## CoAl (Pm-3m), in compression along [100], other stresses relaxed
r2SCAN results
remark: run without spin, though a magnetic state lies lower at the highest stress; past the first instability in r2SCAN
lowest phonon frequency (over a small supercell's wavevectors without the translations, negative if imaginary, at 8% compressive strain): 5.05 THz
lowest phonon frequency (over a small supercell's wavevectors without the translations, negative if imaginary, at 12% compressive strain): 3.93 THz
lowest phonon frequency (over a small supercell's wavevectors without the translations, negative if imaginary, at 20% compressive strain): -3.85 THz
lowest phonon frequency (over a small supercell's wavevectors without the translations, negative if imaginary, at 30% compressive strain): -10.48 THz